First-principles data

tetragonal PbTiO3 [P4mm], interstitial Au, with the pure elements as reservoirs by r2SCAN with HSE06 band edges (remark: a lower state may be missing; not checked against measurements) => midgap formation energy 4.46 eV, most stable charge state with the Fermi level at midgap 1 e
ordered In₀.₅Al₀.₅P [P4̄m2], Zr incorporated on the Al sublattice (ZrAl), atoms exchanged with reservoirs of the pure elements by HSE06 (remark: a hybrid suits this metal reservoir poorly; not checked against measurements) => midgap formation energy 0.55 eV, most stable charge state with the Fermi level at midgap 1 e, defect formation energy of the +1 charge state for E_F at the valence band edge -0.58 eV, defect formation energy of the 0 charge state for E_F at the valence band edge 0.89 eV, defect formation energy of the -1 charge state for E_F at the valence band edge 3.02 eV
zinc-blende ZnSe [F4̄3m], interstitial Pt atom (Ptᵢ), atoms exchanged with reservoirs of the pure elements by r2SCAN with HSE06 band edges (remark: a lower state may be missing; not checked against measurements) => midgap formation energy 2.19 eV, most stable charge state with the Fermi level at midgap 0.00 e
ordered Ga₀.₇₅Al₀.₂₅P [P4̄3m], Gd incorporated on the Al sublattice (GdAl), chemically ordered alloy, elemental reservoirs (Δμ_i = 0 for all species) by HSE06 (remark: the guest's 4f shell is frozen; not checked against measurements) => midgap formation energy 0.53 eV, most stable charge state with the Fermi level at midgap 0.00 e, defect formation energy of the 0 charge state for E_F at the valence band edge 0.53 eV
ordered AlSb₀.₅As₀.₅ [P4̄m2], vanadium incorporated on the Al sublattice, chemically ordered alloy, elemental reservoirs (Δμ_i = 0 for all species) by HSE06 (remark: a hybrid suits this metal reservoir poorly; not checked against measurements) => midgap formation energy 0.61 eV, most stable charge state with the Fermi level at midgap 0.00 e, defect formation energy of the 0 charge state for E_F at the valence band edge 0.61 eV, defect formation energy of the -1 charge state for E_F at the valence band edge 1.59 eV
GaAl3P4 [P-43m], Cu on Al's site, an ordered alloy, with the pure elements as reservoirs by r2SCAN with HSE06 band edges + a polaron self-interaction correction (remark: not checked against measurements) => midgap formation energy 2.63 eV, most stable charge state with the Fermi level at midgap -1 e
α-NbO₂ [I4₁/a], interstitial Ag atom (Agᵢ), atoms exchanged with reservoirs of the pure elements by r2SCAN with HSE06 band edges (remark: a lower state may be missing; not checked against measurements) => midgap formation energy 4.78 eV, most stable charge state with the Fermi level at midgap 1 e
α-Bi₂Te₃, Zr incorporated on the Bi sublattice (ZrBi), atoms exchanged with reservoirs of the pure elements by r2SCAN+rVV10 with HSE06 band edges (remark: not checked against measurements) => midgap formation energy -1.97 eV, most stable charge state with the Fermi level at midgap 1 e
InSb-I, Gd incorporated on the In sublattice (GdIn), atoms exchanged with reservoirs of the pure elements by r2SCAN+rVV10 with HSE06 band edges (remark: an unsure finite-size correction; the guest's 4f shell is frozen; not checked against measurements) => midgap formation energy -0.59 eV, most stable charge state with the Fermi level at midgap 0.00 e
ordered Hf₀.₅Zr₀.₅O₂ [P2₁], interstitial Pd atom (Pdᵢ), chemically ordered alloy, elemental reservoirs (Δμ_i = 0 for all species) by HSE06 (remark: a lower state may be missing; a hybrid suits this metal reservoir poorly; not checked against measurements) => midgap formation energy 5.07 eV, most stable charge state with the Fermi level at midgap 1 e, defect formation energy of the +4 charge state for E_F at the valence band edge -2.68 eV, defect formation energy of the +2 charge state for E_F at the valence band edge -0.32 eV, defect formation energy of the +1 charge state for E_F at the valence band edge 2.20 eV, defect formation energy of the 0 charge state for E_F at the valence band edge 5.13 eV
ordered ZnSe₀.₂₅S₀.₇₅ [P4̄3m], Co incorporated on the Zn sublattice (CoZn), chemically ordered alloy, elemental reservoirs (Δμ_i = 0 for all species) by r2SCAN with HSE06 band edges (remark: not checked against measurements) => midgap formation energy 1.04 eV, most stable charge state with the Fermi level at midgap 0.00 e
MgZnO2 [Pmc21], interstitial F, an ordered alloy, with the pure elements as reservoirs by rev-vdW-DF2 with HSE06 band edges (remark: a lower state may be missing; not checked against measurements) => midgap formation energy -0.68 eV, most stable charge state with the Fermi level at midgap -1 e